DFT results

CdAuKTe<sub>2</sub> (space group P2/c)
functional: PET-MAD-S 1.6 (machine-learned potential)
E<sub>f</sub>: -0.66 eV atom⁻¹

Hf2Se3 (space group C2/m)
functional: SevenNet-0 (machine-learned potential)
E<sub>f</sub>: -1.28 eV atom⁻¹

V<sub>8</sub>Ti<sub>3</sub>HfN<sub>4</sub> (space group I4mm)
functional: PBEsol
E<sub>f</sub>: -0.99 eV atom⁻¹

MgTlO6Br (space group P312)
functional: WC
E<sub>f</sub>: -0.53 eV atom⁻¹

CCl<sub>3</sub>F (space group Pnma)
functional: r2SCAN+D3(BJ)+SOC
E<sub>f</sub>: -0.72 eV atom⁻¹

PdCs<sub>2</sub>Se<sub>2</sub> (space group Immm)
functional: PET-OMAD-S (machine-learned potential)
E<sub>f</sub>: -0.92 eV atom⁻¹

Sb2RuTiO6 (space group C2/m)
functional: AM05
remark: doubtful: it includes the strain energy of another functional's geometry
E<sub>f</sub>: -1.28 eV atom⁻¹

Te2Se (space group P-3m1)
functional: r2SCAN+D3(BJ)
E<sub>f</sub>: 0.06 eV atom⁻¹

Al<sub>6</sub>N<sub>2</sub>P<sub>3</sub>Sb (space group Pm)
functional: HSE06
remark: doubtful: it includes the strain energy of another functional's geometry
E<sub>f</sub>: -0.62 eV atom⁻¹

Cu<sub>4</sub>Lu (space group I4/m)
functional: r2SCAN
E<sub>f</sub>: -0.13 eV atom⁻¹

Ru5RhPt2 (space group P3m1)
functional: r2SCAN
E<sub>f</sub>: 0.00 eV atom⁻¹

ZnPb<sub>3</sub>S<sub>2</sub>Te<sub>2</sub> (space group P3m1)
functional: SevenNet-0 (machine-learned potential)
E<sub>f</sub>: -0.42 eV atom⁻¹

AlCd<sub>2</sub>AgS<sub>4</sub> (space group Aem2)
functional: HSE06
E<sub>f</sub>: -0.78 eV atom⁻¹

C16H4F6P2Se2 (space group P-1)
functional: r2SCAN+D3(BJ)
E<sub>f</sub>: -0.30 eV atom⁻¹

C12H32N2Se9 (space group C2)
functional: optB88-vdW
E<sub>f</sub>: -0.09 eV atom⁻¹

Hf<sub>2</sub>Ti<sub>3</sub>V<sub>2</sub>N<sub>7</sub> (space group R3m)
functional: r2SCAN+rVV10
E<sub>f</sub>: -1.75 eV atom⁻¹

La3Au3Bi2AsH3 (space group R3)
functional: PBEsol
E<sub>f</sub>: -0.71 eV atom⁻¹

HgMg<sub>3</sub>N<sub>2</sub>O (space group P4/mmm)
functional: TM
E<sub>f</sub>: -1.01 eV atom⁻¹

AlMnSbS (space group R3m)
functional: PET-OMat-S (machine-learned potential)
remark: not the ground state
E<sub>f</sub>: -0.31 eV atom⁻¹

SnHf<sub>2</sub>S<sub>4</sub>Te<sub>2</sub> (space group P3m1)
functional: r2SCAN+D3(BJ)
E<sub>f</sub>: -1.18 eV atom⁻¹

CdMg<sub>2</sub>Br<sub>6</sub> (space group C2/m)
functional: rev-vdW-DF2
E<sub>f</sub>: -1.54 eV atom⁻¹

Mn<sub>2</sub>Hg<sub>2</sub>STe<sub>3</sub> (space group Pmmm)
functional: GAM
E<sub>f</sub>: 0.02 eV atom⁻¹

SbB<sub>3</sub>N<sub>2</sub>P<sub>2</sub> (space group P3m1)
functional: PBEsol
E<sub>f</sub>: -0.12 eV atom⁻¹

BiZnSc (space group I4/mmm)
functional: PBEsol
E<sub>f</sub>: -0.34 eV atom⁻¹